NiCuZn₂ intermetallic in Pmmm, #47 ((010) biaxial strain, ε∥ = +2.4%, ε⊥ = 0) was studied in PBE, where its electronic density of states near the Fermi level (within about 0.2 eV) equals 0.427 states/eV per atom, its Fermi-surface average of vF equals 6.517 10⁵ m/s and its mean in-plane stress σ∥ (positive = tensile) equals 5.590 GPa.
Within PBEsol, SiGe in Pmma, #51 (+1% biaxial strain parallel to (010)) is found to have a maximum distance from Si to its first-shell neighbors of 2.414 Å and a strain perpendicular to the (010) plane of -0.483 %.
Within SevenNet-0 (machine-learned potential), Ga₃SbAs₂ in P3m1, #156 is found to have a volume of 25.7 Å3/atom.
Within PBE, Mg₂CdZnO₄ (magnesium cadmium zinc oxide) in P3m1, #156 is found to have a volume of 13.4 Å3/atom.